Task: estimate the DFT (r2SCAN) result for monoclinic ordered In₀.₈Al₀.₁Ga₀.₁P₀.₆Sb₀.₄ (C2).
Answer: theoretical band gap Eg 0.30 eV